Computed values

Au2AgIn in I-4m2 | DFT-HSE06 | calculated E_gap: 0.00 eV
B1 Ga1 Sb2 in R3m | DFT-PBEsol | unit-cell parameter a: 3.994 Å | c-axis length: 19.97 Å
Au1 Ca1 Ga1, (100)-oriented film, about 8 Å thick (on the ordered crystal's own axes) | DFT-PBEsol | unit-cell parameter a: 4.534 Å | lattice parameter b: 7.215 Å | mean distance to the closest neighbouring atom: 2.721 Å | vertical distance between the top and bottom atoms: 6.740 Å
wurtzite gallium arsenide, gallium-site hafnium, 6.25% Hf | DFT-r2SCAN | unit-cell parameter a: 4.023 Å | c-axis length: 6.616 Å | average distance from the impurity site to the 4 nearest atoms: 2.582 Å | lattice volume change on a per-atom basis: 2.011 %
Cu1 Ni3 in P4/mmm, (110)-oriented surface, 5.2 Å film | DFT-r2SCAN | net magnetic moment μ: 0.55 μB/atom
Ga3 Ir2 Pd1 in P4/mmm, (110)-oriented surface, 4.1 Å film | DFT-r2SCAN | mean distance to the closest neighbouring atom: 2.600 Å | slab thickness between the outermost nuclei: 2.482 Å | shortest interatomic distance: 2.570 Å
Co1 Pd1 Zr4 in P4/mcc | DFT-PBEsol | formation energy from the elements: -0.40 eV/atom
Fe4 Ge6 Hf1 in I-42m, (100)-oriented surface, 9.1 Å film | DFT (LDA) | net magnetic moment μ: 0.26 μB/atom
InBPSb in P3m1 | HSE03 | calculated E_gap: 0.67 eV
β-cristobalite SiO2 in I-42d, Ir substituting for Si, 25% Ir | Hartree-Fock | net spin magnetic moment per cell: 1 μB | maximum spin magnetic moment on a single atom: 0.610 μB
Sr3SSe2 in P-3m1 | WC (remark: doubtful: it includes the strain energy of another functional's geometry) | formation energy from the elements: -2.12 eV/atom
Fe13 Ir3 in P4/mmm, neutral iridium vacancy (site 2 of 3), 32-atom cell, Ir-rich | r2SCAN+rVV10 (remark: doubtful: it includes the strain energy of another functional's geometry) | E_form: 2.95 eV
Ba1 Ca3 Sr2 in P4/mmm, (110)-oriented surface, 13.0 Å film | DFT-r2SCAN (remark: doubtful: the cells may differ in a second way, such as a distortion that only some of them made, so their differences needn't come from the stated change) | slab thickness between the outermost nuclei: 11.20 Å
Cl5 Cs2 Ni1 in I4mm, (100)-oriented surface, 10.8 Å film | PBEsol+DMFT | calculated E_gap: 0.49 eV
Ga2 Ge1 Mg1 O6 in C2/c, (110)-oriented surface, 12.9 Å film | r2SCAN+D3(BJ) | calculated E_gap: 2.87 eV
TaWS4 in P-6m2 | r2SCAN+rVV10 | density of electronic states g(E) within roughly 0.4 eV on either side of the Fermi level: 0.333 states/eV per atom